Calculated properties

According to r2SCAN+rVV10, Ta<sub>2</sub>S in P4/nmm has a shear modulus of elasticity of 71 GPa and an elastic modulus of 174 GPa.

According to DFT-r2SCAN, Fe<sub>2</sub>N in Pnnm has a shear modulus of elasticity of 98 GPa and an elastic modulus of 247 GPa.

According to DFT-r2SCAN, Al<sub>2</sub>Ti<sub>4</sub>N<sub>3</sub> in P-3m1 has a shear modulus of elasticity of 106 GPa and an elastic modulus of 266 GPa.

According to r2SCAN+rVV10, ScSbSe<sub>3</sub> in C2/c has a shear modulus of elasticity of 19 GPa and an elastic modulus of 47 GPa.